formula; space group; case; method; remark; result
gaseous Sn(MeCp)2; -; name: bis(methylcyclopentadienyl)tin; PBE0-D3(BJ)//ωB97X-D3(BJ); not checked against measurements; "vertical ionisation energy (VIE) 7.39 eV; adiabatic ionisation energy to the rearranged cation 6.89 eV; adiabatic electron affinity EA_ad (anion undergoes rearrangement) 0.36 eV; anion VDE (rearranged anion structure) 1.40 eV"
substrate-free HfO2 film with a thickness of 6 cation layers, cut parallel to the (010) plane of the polar Pca21 crystal; -; top and bottom surfaces each with 2 adsorbed NH3 per 26 Å² cell, polar direction c; one-shot HSE06 on r²SCAN+rVV10 orbitals and geometries; "not checked against measurements; the lowest empty level may be a vacuum state; sensitive to the arrangement of H; the k-mesh can miss a band edge"; EA (average of both surfaces) 0.56 eV
substitutional Hf on the Pd site in amorphous Pd80Si20; -; arithmetic mean over sites; r²SCAN; "not checked against measurements; a learned potential made the glass"; substitutional defect formation energy (bulk Hf and bulk Pd reservoirs) -1.46 eV
amorphous In-Ga-Zn oxide (In:Ga:Zn = 1:2:1); -; "Ga atom (bonded to 4 O; 2.96 Å from the defect) at interstitial H (charge -1; as a hydroxyl; nearest metals Ga at 2.4 Å, Ga at 2.4 Å, In at 2.8 Å, Ga at 2.9 Å and Ga at 3.0 Å)"; r²SCAN; "not checked against measurements; a learned potential made the glass; it may ionize in a larger cell; metals trap two of the electrons, and in HSE06 such forms are almost never as stable as charge +1; includes a lasting rearrangement of the glass; without the cell's charged background, about 0.2 eV higher per unit of positive charge; with the core hole its sign may differ"; "initial-state Ga 1s binding energy relative to the average for gallium in the defect-free film 0.21 eV; initial-state contribution to the Ga 1s binding energy shift, referenced to the same atom with no defect present -0.01 eV"
exit-channel complex of the gas-phase IrCl3 + SiH2Cl2 → Ir(SiHCl2)Cl2 + HCl silylation; -; spin multiplicity 3; ωB97X-D3(BJ); -; "r(H–Cl) for the bond made in the reaction 1.30 angstrom; Mayer bond index of the H-Cl bond that the reaction creates 0.90"
HfZrO4; Pc; Cr on Hf's site, polar orthorhombic phase, Hf and Zr in alternate (001) planes, charge -2, spin 2, about C1 symmetry, nucleus: Zr with 7 O at 2.05 to 2.24 Å, 3.39 Å from the atom with the most spin; r²SCAN on HSE06 geometries; "hardly checked against measurements for such a metal; the isotropic part is numerically unsure by about 3 MHz; the isotropic part lacks core polarization; in a test radical the isotropic part was over 25% off the all-electron value"; a_iso(⁹¹Zr) -0.57 MHz
amorphous multicomponent oxide with In, Ga and Zn cations in a mole ratio of 5:1:6; -; "O atom (neighbours Zn at 1.97 Å (which has 4 O), In at 2.20 Å (3 O), In at 2.23 Å (6 O), In at 2.41 Å (6 O); 2.62 Å from the defect) at an O vacancy (charge 0; the missing O was bonded to 1 In and 2 Zn; nearest metals In at 1.3 Å, Zn at 1.7 Å, Zn at 2.7 Å, Zn at 2.8 Å and Zn at 3.2 Å), broadening width 1 eV, energies corrected to reproduce the experimental peak in ZnO"; r²SCAN with half a core hole; "such values missed their lab check; a learned potential made the glass; includes a lasting rearrangement of the glass"; "O K-edge XANES onset energy at σ = 0.25 Mb 531.44 eV; centroid energy of the O K-edge absorption spectrum between 528 and 548 eV 537.85 eV; O K-edge XANES peak energy (peak 1 of 3) 533.7 eV; position of the 2nd of 3 oxygen K-edge absorption peaks 536.8 eV; energy of the 3rd of 3 peaks in the O K-edge XAS spectrum 545.9 eV"
a-In-Ga-O (cation ratio In:Ga = 1:2); -; "O atom (of a hydroxyl; neighbours In at 2.17 Å (which has 5 O), In at 2.19 Å (6 O); H at 0.979 Å; 0.98 Å from the defect) at an O vacancy holding two H (charge +2; as one H on metal and a hydroxyl; the missing O was bonded to 2 Ga; nearest metals Ga at 1.8 Å, Ga at 2.0 Å, Ga at 2.7 Å, In at 3.3 Å and In at 3.5 Å)"; r²SCAN ΔSCF; "a learned potential made the glass; without the cell's charged background, about 0.2 eV higher per unit of positive charge"; ΔEB(O 1s) with respect to the pristine-film O average 0.97 eV
a-SiOₓ (x = 1.75, Si40O70 model); -; reaction Si-O + H2 → Si-H + H-O of one molecule with one Si-O bond, a single typical 1.62 Å bond between the attacked Si (bound to 4 O) and the leaving O (bound to 2 Si, bond angle 125°); r²SCAN on r²SCAN+rVV10 geometries; "barely checked against measurements; the glass is a bond-switching model; probably about 0.2 eV too low, to judge by coupled cluster on molecules"; "energy of the transition state with respect to the separated reactants (free molecule and glass) 2.73 eV; barrier to reaction from the molecule's energetically most favourable state beside the bond 2.23 eV"
a-In-Zn-O (cation ratio In:Zn = 2:1); -; "O atom (neighbours Zn at 2.05 Å (which has 5 O), In at 2.07 Å (5 O), In at 2.20 Å (5 O), In at 2.38 Å (6 O); 3.78 Å from the defect) at an O vacancy (charge 0; the missing O was bonded to 3 In and 1 Zn; nearest metals Zn at 1.8 Å, In at 1.8 Å, In at 2.5 Å, In at 2.7 Å and Zn at 3.8 Å)"; r²SCAN; "such values missed their lab check; a learned potential made the glass"; "electric quadrupole coupling constant C_Q of the O-17 nucleus 4.37 MHz; electric-field-gradient (EFG) asymmetry η 0.51"
Ir at one Ti site 0.2 Å deep in the TiN(100) slab; -; -; RPBE on rescaled rev-vdW-DF2 geometries; the same calculation in rev-vdW-DF2 missed its lab check on pure metals; "substitution energy of Ir for Ti relative to bulk Ir and bulk Ti 5.18 eV; energy of segregation from the corresponding site 4.2 Å deep to this site (negative if favorable) -1.46 eV"
BaF2; Fm-3m; fluorite, sheared on the (001) plane in the [100] direction, all other stresses relaxed to zero; r²SCAN; past the first instability in r2SCAN; "τ_true at shear strain γ = 31.5% 7.39 GPa; τ_true at shear strain γ = 35% 7.74 GPa; τ_true at shear strain γ = 38.5% 7.91 GPa; τ_true at shear strain γ = 42% 7.87 GPa; τ_true at shear strain γ = 45.5% 7.63 GPa"
defect complex of N_O and H near the interface of amorphous HfO2 on amorphous In2O3; -; depth in a-In2O3 = 0.6 Å, relative to interface 1; HISS; "one site in one model; includes a wider rearrangement of the stack; a lower state of another sort isn't counted; the passivant doesn't stay bonded at the defect; an unsure charge correction; its depth differs with its charge; not checked against measurements"; "E_bind of H (isolated-atom reference, positive = stable against loss of the atom), same charge +5 with and without the atom 3.00 eV; binding energy of H relative to a free H atom (positive if bound), Fermi level at the VBM of amorphous In2O3 6.03 eV; binding energy of H relative to a free H atom (positive if bound), Fermi level at midgap of amorphous In2O3 4.55 eV"
reaction Rh(EtCp)(chd)* → Rh(cyclo[C(CHCH3)CHCHCHCH])(chd)* + H* on Rh(111) precovered with 1.3 (EtCp) per nm²; -; 1.57 nm² cell, chd: 1,3-cyclohexadiene; RPBE//rev-vdW-DF2; the reactant is unbound in this method, so this means little; intrinsic activation energy of the surface step, from the adsorbed reactant 0.71 eV
near-interface O interstitial at Al2O3 on GaN(0001); -; 0.0 Å into the GaN from interface 2, the N face, (000-1), of GaN against Al2O3, bonded to 3 Ga at charge +2, bonded to 3 Al at charge -2; HSE; "one site in one model; a metastable level; includes a wider rearrangement of the stack; the defect moves or rebonds away from this site; its depth differs with its charge; this method missed its lab check"; "ε(+1/0) − E_VBM, a-Al2O3 2.39 eV; (+1/0) charge transition level below the CBM of amorphous Al2O3 3.04 eV"
α-Al2O3; R-3c; germanium–lanthanum complex (Ge_Al–La_Al), charge +2, spin 1/2, about C1 symmetry, nucleus: La with 11 O at 2.13 to 3.04 Å, part of the defect, 4.13 Å from the atom with the most spin; HSE; the isotropic part lacks core polarization; "isotropic part of the ¹³⁹La hyperfine tensor 44.2 MHz; ¹³⁹La dipolar hyperfine term A_dip (A∥ = A_iso + 2A_dip) 44.9 MHz"